Calculated properties

DFT-PBEsol predicts that CNb$_{2}$Sn MAX phase (P6$_{3}$/mmc) has a density of states within about 0.4 eV of the Fermi level of 0.479 states/eV per atom. DFT-PBE predicts that substitutional Al on the Zn site (site 2 of 3) in MgO$_{4}$Zn$_{3}$ (P3m1) (under -2% of biaxial strain in the (0001) plane, 1 in 12) (remark: doubtful: it includes the strain energy of another functional's geometry) has a substitution energy of -2.24 eV. revPBE gives the wurtzite BN (11$\bar{2}$0) surface (10.2 Å film) an ionization potential of 6.57 eV. DFT-PBEsol gives L12 CuPd$_{3}$ a volume of 13.9 Å³ per atom.